HfF4(100) plus one HfF4 unit, ligand transfer F* + SiCl4 → Cl* + SiFCl3, which hands Cl to the added Hf atom (originally bonded to 6 F), 1.52 nm² cell by r²SCAN+rVV10 => chlorine-hafnium distance in the transition-state geometry, for the bond that forms 2.53 Å, silicon-fluorine distance in the transition-state geometry, for the bond that forms 1.84 Å, r(Si-Cl) at the TS, bond broken 2.32 Å, r(F-Hf) at the TS, bond broken 2.09 Å, lower bound on the imaginary-mode wavenumber of the transition state 51 cm⁻¹
F-terminated m-HfO2(-111) (18.3 F nm⁻²), ligand transfer F* + SiCl4 → Cl* + SiFCl3, which hands Cl to a top Hf atom (originally bonded to 5 F and 3 O; already with 2 Cl in place of as many F; already 2.8 Å from its original site), 1.31 nm² cell by r²SCAN+rVV10 (remark: the starting surface has a lower form; the surface is metastable, as it has a lower form) => chlorine-hafnium distance in the transition-state geometry, for the bond that forms 2.53 Å, silicon-fluorine distance in the transition-state geometry, for the bond that forms 1.70 Å, r(Si-Cl) at the TS, bond broken 2.41 Å, F-Hf distance at the transition state, a bond that the reaction breaks, shorter of two 2.30 Å, F–Hf distance at the saddle point, longer of two bonds broken by the reaction 3.90 Å, lower bound on the imaginary-mode wavenumber of the transition state 51 cm⁻¹